Simulation summary

Pt7Cu [Fm-3m], substitutional Bi on the Cu site, 1 in every 4 substituted / LDA+SOC / density of states within about 0.4 eV of the Fermi level: 1.027 states/eV per atom
ordered Hf0.375Zr0.625N [P-1] / HISS / density of states within about 0.4 eV of the Fermi level: 0.253 states/eV per atom
Hf2GeSb [P63/mmc], substitutional Sn on the Ge site, 1 in every 8 substituted / PBEsol / density of states within about 0.4 eV of the Fermi level: 0.474 states/eV per atom
Hf2Zr2CN [Cmmm], substitutional Se on the N site, 1 in every 4 substituted / SG4 / density of states within about 0.4 eV of the Fermi level: 0.516 states/eV per atom
Mg5YAg6 [P2/m] / PBEsol / density of states within about 0.4 eV of the Fermi level: 0.344 states/eV per atom
TaW3Se8 [Imm2] / GFN1-xTB (tight binding) / density of states within about 0.4 eV of the Fermi level: 0.353 states/eV per atom
4H-Ag [P63/mmc], Ru substituting for Ag (site 1 of 2), 1 in 36 / r2SCAN / density of states within about 0.4 eV of the Fermi level: 0.311 states/eV per atom / spin polarisation near the Fermi level: -10.22 %
TiFeO4 [I-4m2], substitutional Ru on the Fe site, 1 in every 5 substituted / r2SCAN (remark: doubtful) / density of states within about 0.4 eV of the Fermi level: 0.117 states/eV per atom / spin polarisation near the Fermi level: 74.35 % / net spin moment of the cell: 14 μB / largest spin moment on one atom: 3.474 μB
TaNb5Mo6 [C2/m], substitutional Hf on the Nb site (site 3 of 3), 1 in every 10 substituted / rev-vdW-DF2 / density of states within about 0.4 eV of the Fermi level: 0.788 states/eV per atom
Ti4Hf3C3N4 [I4mm] / HISS / density of states within about 0.4 eV of the Fermi level: 0.228 states/eV per atom
CaY2AlO [P4/mmm], neutral Ca vacancy, 30-atom cell / HSE06 / density of states within about 0.4 eV of the Fermi level: 0.307 states/eV per atom
Mg3Y3CuZnAl [P-6], substitutional Lu on the Y site, 1 in every 9 substituted / HSE06 / density of states within about 0.4 eV of the Fermi level: 0.575 states/eV per atom
Sc5Sn3 [P63/mcm], Ge substituting for Sn, 8.33% Ge / PBEsol / density of states within about 0.4 eV of the Fermi level: 0.761 states/eV per atom
Pd9Al2Bi [P4/mmm], neutral vacancy on the Al sublattice, supercell of 48 atoms / HSE06 / density of states within about 0.4 eV of the Fermi level: 0.397 states/eV per atom
Mn4Ir7Ge6 [Im-3m], Mg substituting for Mn, 1 in 8 / r2SCAN+rVV10 (remark: not the ground state) / density of states within about 0.4 eV of the Fermi level: 0.423 states/eV per atom / spin polarisation near the Fermi level: 27.62 % / net spin moment of the cell: 32.36 μB / largest spin moment on one atom: 4.252 μB
Ta4NbMo2 [Cmmm] / r2SCAN / density of states within about 0.4 eV of the Fermi level: 0.854 states/eV per atom / energy of mixing from Ta4Nb3 and Ta4Mo3 in the P6/mmm structure: -5.087 meV/atom
FeCoAs4 [P2/m], substitutional Pb on the As site (next to 1 As, 2 Co and 1 Fe), 1 in every 16 substituted / AM05 (remark: doubtful: the average over energy may be far from the value at the Fermi level itself, and can even change the other way) / density of states within about 0.4 eV of the Fermi level: 0.434 states/eV per atom
Ta4CoAl [P4/mcc], neutral antisite Co on the Al sublattice, supercell of 24 atoms / r2SCAN+rVV10 / density of states within about 0.4 eV of the Fermi level: 0.853 states/eV per atom
Ba2MgAl7 [P-4m2], neutral vacancy on the Ba sublattice, supercell of 30 atoms / PBEsol / density of states within about 0.4 eV of the Fermi level: 0.355 states/eV per atom
Sr2MgIr4Ge3 [P-4m2], neutral interstitial He, supercell of 30 atoms / r2SCAN / density of states within about 0.4 eV of the Fermi level: 0.346 states/eV per atom
SnSi5 [P3m1], Al substituting for Si (site 1 of 10), 1 in 30 / LAK / density of states within about 0.4 eV of the Fermi level: 0.061 states/eV per atom
CaRhZn [C2/m] / N12 / density of states within about 0.4 eV of the Fermi level: 0.576 states/eV per atom
Hf4ZrSe6Te4 [P3m1], substitutional Sb on the Te site (site 2 of 4), 1 in every 12 substituted / r2SCAN / density of states within about 0.4 eV of the Fermi level: 0.188 states/eV per atom
Ba2V5O9 [P4/mmm], substitutional P on the O site (site 4 of 4), 1 in every 18 substituted / r2SCAN+rVV10 / density of states within about 0.4 eV of the Fermi level: 0.373 states/eV per atom